Calculated properties

| crystal | symmetry | case | functional | remark | highest zone-center phonon [cm⁻¹] |
|---|---|---|---|---|---|
| RaNiBr₆ | R3̄m | - | HSE | without LO-TO splitting | 284 |
| ordered MgS₀.₂Te₀.₈ | R3m | - | PET-MAD-S 1.6 (machine-learned potential) | without LO-TO splitting | 368 |
| ScSbO₄ | Cmmm | - | PET-OMat-S+D3(BJ) (machine-learned potential) | without LO-TO splitting | 749 |
| La₂AsTe | R3m | - | GGA-PBEsol | without LO-TO splitting | 177 |
| VP | I4₁md | in the WP lattice | BEEF-vdW | without LO-TO splitting | 352 |
| BrF₅ | Cmc2₁ | at p = 4.5 GPa | PBEsol+D3(BJ) | without LO-TO splitting | 673 |
| TiPtAg | P4/nmm | - | PET-MAD-S 1.6 (machine-learned potential) | without LO-TO splitting | 248 |
| Hf₂Pd | I4/mmm | - | GGA-PBEsol | without LO-TO splitting | 174 |
| SiF₄ | I4̄3m | - | LDA | without LO-TO splitting | 968 |
| BeIn₂SnAs₂P₂ | C2 | - | HISS+SOC | without LO-TO splitting | 535 |
| NiGe | P4/nmm | on the lattice of NiSi | HSE | without LO-TO splitting | 337 |
| LuNbO₄ | F4̄3m | - | WC | without LO-TO splitting | 969 |
| ZrNi2P2 | I4/mmm | -0.5% biaxial strain in the (100) plane | HSE | without LO-TO splitting | 496 |
| SnSi6C | P3m1 | - | r²SCAN | without LO-TO splitting | 599 |
| K₂HgSnTe₄ | I4̄2m | in the Rb₂HgSnTe₄ lattice | GGA-PBEsol | without LO-TO splitting | 181 |
| In₃Al₂GaSb₆ | P31m | (0001)-plane biaxial strain: +0.75% | r²SCAN | without LO-TO splitting | 300 |